harmonic transition-state theory on optB88-vdW//rev-vdW-DF2 gives Si2Cl6* → SiCl2SiCl3* + Cl* on F-precovered, Si-terminated Mo3Si(110) (14.8 F/nm²) (1.35 nm² cell) (remark: the same calculation in rev-vdW-DF2 missed its lab check on clean surfaces' barriers; the surface itself rearranges; the layer rearranges into a lower form than its reference; the layer has a lower arrangement that the search missed; counts from the reactant's rearranged layer; the top may be too high, as its layer is in a higher form than the reactant's; may include a further rebuilding of the surface; a lower path may have been missed; may be too fast, as any rise to the separated fragments isn't counted) a log10 of the forward rate constant in s⁻¹ at 200 °C of -14.7, a log10 of the forward rate constant in s⁻¹ at 300 °C of -10.1 and a log10 of the forward rate constant in s⁻¹ at 400 °C of -6.9.
harmonic transition-state theory on RPBE//rev-vdW-DF2 predicts that the reaction Mo((CH3)3CN)(N(CH3)2)2* → Mo((CH3)3CN)(N(CH3)2)* + N(CH3)2* on Mo/Si-terminated tetragonal MoSi2(110) has a log10 of the forward rate constant in s⁻¹ at 200 °C of 6.4, a log10 of the forward rate constant in s⁻¹ at 300 °C of 7.6, a log10 of the forward rate constant in s⁻¹ at 400 °C of 8.5 and a log10 of the reverse rate coefficient in s⁻¹ per surface site at 300 °C, for unit coverages of the reacting species of 3.2.
harmonic transition-state theory on r2SCAN+rVV10//rev-vdW-DF2 gives the bond-breaking step CH3CH2I* → C2H5* + I* on iodine-precovered rhodium (111), 5.0 I nm⁻² (1.01 nm² cell) (remark: the same calculation in rev-vdW-DF2 missed its lab check on clean surfaces' barriers; the slab's lower magnetic state isn't used) a log10 of the forward rate constant in s⁻¹ at 200 °C of 5.6, a log10 of the forward rate constant in s⁻¹ at 300 °C of 7.0, a log10 of the forward rate constant in s⁻¹ at 400 °C of 7.9 and a log10 of the reverse rate coefficient in s⁻¹ per surface site at 300 °C, for unit coverages of the reacting species of 4.0.
harmonic transition-state theory on optB88-vdW//rev-vdW-DF2 predicts that the reaction RuCl2(CO)3* → RuCl2(CO)2* + CO* on Ru(0001) precovered with 13.8 Al per nm² (1.02 nm² cell) (remark: the same calculation in rev-vdW-DF2 missed its lab check on clean surfaces' barriers; an adsorbed state may be short-lived; it may split as it lands; the surface itself rearranges; only an estimate, as no saddle converged; may be too fast, as any rise to the separated fragments isn't counted) has a log10 of the forward rate constant in s⁻¹ at 200 °C of 0.1, a log10 of the forward rate constant in s⁻¹ at 300 °C of 2.5 and a log10 of the forward rate constant in s⁻¹ at 400 °C of 4.1.
harmonic transition-state theory on r2SCAN+rVV10//rev-vdW-DF2 predicts that CHCHC* → CHC* + CH* on Ir(211) precovered with 5.5 O atoms/nm² (1.09 nm² cell) (remark: the same calculation in rev-vdW-DF2 missed its lab check on clean surfaces' barriers) has a log10 of the forward rate constant in s⁻¹ at 200 °C of -1.3, a log10 of the forward rate constant in s⁻¹ at 300 °C of 1.2, a log10 of the forward rate constant in s⁻¹ at 400 °C of 3.0 and a log10 of the reverse rate coefficient in s⁻¹ per surface site at 300 °C, for unit coverages of the reacting species of -1.9.
harmonic transition-state theory on rev-vdW-DF2 gives the surface reaction AlH2(CH2CHCH2)_ads → AlH2_ads + CH2CHCH2_ads on Ni2Al3(10-11), Al termination (remark: this method missed its lab check on barriers; the barrier may be too low, as DFT didn't follow the whole path) a log10 of the forward rate constant in s⁻¹ at 200 °C of 9.5, a log10 of the forward rate constant in s⁻¹ at 300 °C of 10.1, a log10 of the forward rate constant in s⁻¹ at 400 °C of 10.6, a log10 of the reverse rate coefficient in s⁻¹ per surface site at 300 °C, for unit coverages of the reacting species of 6.2 and a log10 of the reactive sticking coefficient at 300 °C of 0.0.
harmonic transition-state theory on r2SCAN+rVV10//rev-vdW-DF2 predicts that the reaction Al(Me-amd)(CH3)* → Al(Me-amd)* + CH3* on Al-terminated NiAl(100) (Me-amd: N,N'-dimethylacetamidinate) (remark: the same calculation in rev-vdW-DF2 missed its lab check on barriers; the barrier may be too low, as DFT didn't follow the whole path) has a log10 of the forward rate constant in s⁻¹ at 200 °C of 1.2, a log10 of the forward rate constant in s⁻¹ at 300 °C of 3.1, a log10 of the forward rate constant in s⁻¹ at 400 °C of 4.5 and a log10 of the reverse rate coefficient in s⁻¹ per surface site at 300 °C, for unit coverages of the reacting species of 2.8.
harmonic transition-state theory on r2SCAN+rVV10//rev-vdW-DF2 gives surface dissociation of adsorbed N2 to 2 adsorbed N atoms on the silicon-terminated (110) facet of Mo5Si3 (remark: the same calculation in rev-vdW-DF2 missed its lab check on barriers) a log10 of the forward rate constant in s⁻¹ at 200 °C of -1.5, a log10 of the forward rate constant in s⁻¹ at 300 °C of 0.9, a log10 of the forward rate constant in s⁻¹ at 400 °C of 2.6, a log10 of the reverse rate coefficient in s⁻¹ per surface site at 300 °C, for unit coverages of the reacting species of -12.2 and a log10 of the reactive sticking coefficient at 300 °C of -10.6.
harmonic transition-state theory on optB88-vdW//rev-vdW-DF2 gives the reaction MoCp(CO)2(NO)* + O* → Mo(CO)2(NO)* + cyclo[CH(O)CHCHCHCH]* on Mo(110) precovered with 11.4 O per nm² (1.75 nm² cell) (remark: the same calculation in rev-vdW-DF2 missed its lab check on clean surfaces' barriers; the layer rearranges into a higher form than its reference, and a lower one may exist; the layer rearranges into a lower form than its reference; the layer has a lower arrangement that the search missed; the path's real top is probably higher; only an estimate, as no saddle converged; may be too fast, as any rise to the separated fragments isn't counted) a base-10 logarithm of the per-site forward rate constant in s⁻¹ at 200 °C and unit coverages of -28.1, a base-10 logarithm of the per-site forward rate constant in s⁻¹ at 300 °C and unit coverages of -20.7 and a base-10 logarithm of the per-site forward rate constant in s⁻¹ at 400 °C and unit coverages of -15.5.
harmonic transition-state theory on r2SCAN+rVV10//rev-vdW-DF2 gives the reaction ScCp2Cl* → Sc(cyclo[CCHCHCHCH])CpCl* + H* on Al/Sc-terminated Al3Sc(111) precovered with 3.4 CH3CH(CH2)CH3 per nm² (2.03 nm² cell) (remark: the same calculation in rev-vdW-DF2 missed its lab check on clean surfaces' barriers; may be too fast, as any rise to the separated fragments isn't counted) a log10 of the forward rate constant in s⁻¹ at 200 °C of -4.1, a log10 of the forward rate constant in s⁻¹ at 300 °C of -1.3, a log10 of the forward rate constant in s⁻¹ at 400 °C of 0.7 and a log10 of the unblocked reaction probability per gas-surface encounter at 300 °C (no blocking by the layer) of -14.1.
harmonic transition-state theory on optB88-vdW//rev-vdW-DF2 gives HfHF* dissociation to HfH* + F* on the HfN(100) surface exposing both Hf and N (remark: the same calculation in rev-vdW-DF2 missed its lab check on barriers) a log10 of the forward rate constant in s⁻¹ at 200 °C of -3.2, a log10 of the forward rate constant in s⁻¹ at 300 °C of -0.4, a log10 of the forward rate constant in s⁻¹ at 400 °C of 1.6 and a log10 of the reverse rate coefficient in s⁻¹ per surface site at 300 °C, for unit coverages of the reacting species of 6.4.
harmonic transition-state theory on rev-vdW-DF2 gives the reaction SiCl2F2* → SiCl2F* + F* on Ni/Si-terminated NiSi(010) (axes b < a < c) (remark: this method missed its lab check on barriers; the path may rise further; only an estimate, as no saddle converged) a log10 of the forward rate constant in s⁻¹ at 200 °C of 3.6, a log10 of the forward rate constant in s⁻¹ at 300 °C of 5.1, a log10 of the forward rate constant in s⁻¹ at 400 °C of 6.1, a log10 of the reverse rate coefficient in s⁻¹ per surface site at 300 °C, for unit coverages of the reacting species of -2.9 and a log10 of the reactive sticking coefficient at 300 °C of -8.6.